At the PBE level, YSc2N3 (P-3m1) (-0.8% uniaxial strain along [1-100]) shows an E(ε) − E(0) of 0.866 meV atom⁻¹ and a stress along the uniaxial loading direction (positive for tension) of -2.598 GPa.

At the PBE+SOC level, a sheet of HfZr2Se6 shows an ionization energy of 5.30 eV.

At the PBEsol level, cubic SrVO3 (Pm-3m) (+1% biaxial strain in the (111) plane, other dimensions held) shows an average nearest-neighbor distance ⟨d$_{NN}$⟩ of 2.075 angstrom, a shortest O–neighbor distance in the first coordination shell of 1.918 angstrom and a longest center-to-vertex distance in the O coordination polyhedron of 1.918 angstrom.

At the PET-MAD-S 1.6 (machine-learned potential) level, L12 YAl3 (Pm-3m) shows an average volume per atom of 19.2 A^3/atom.